Computed values

Formula & Space group & Theory & Result & measured \\
\hline
As3 Cd4 Rb1 & R-3m, No. 166 & r2SCAN+rVV10 & energy of formation -0.33 eV per atom & - \\
B6 O11 Si1 & C2, No. 5 & DFT (r2SCAN) & net moment 0.00 μB per atom & - \\
C4 Ta3 W1 & I4/mmm, No. 139 & DFT (r2SCAN) & energy of formation -0.44 eV per atom & - \\
In2 Pb1 S4 & Pnma, No. 62 & r2SCAN+rVV10 & density 6.04 g/cm³; energy above competing phases -7 meV/atom; cohesive energy 3.73 eV/atom & In2 Pb1 S4 (monoclinic): density = 5.5 g/cm³ \\
rhombohedral LaFeO3 & R-3c & r2SCAN+U & largest atomic moment 3.92 μB; magnetisation 0.00 T; lead of parallel spins over the best other order -252.5 meV per magnetic atom & LaFeO3 (Pnma): ordered moment = 4.6 μB (for Fe); LaFeO3 (orthoferrite (perovskite), Pnma): saturation magnetisation = 0.00829 T (298 K, weak net moment of canted antiferromagnet) \\
corundum-type Mg4Ta2O9 & P-3c1 & DFT (r2SCAN) & density 6.20 g/cm³; energy above competing phases -28 meV/atom; cohesive energy 6.32 eV/atom & - \\
α-tellurium dioxide & - & r2SCAN+U+rVV10 & density 6.06 g/cm³ & density = 5.99 g/cm³ (tetragonal, 298 K, X-ray density) \\
Al2 Gd1 Sc1 & P4/mmm, No. 123 & DFT (r2SCAN) & volume 21.6 Å³ per atom & - \\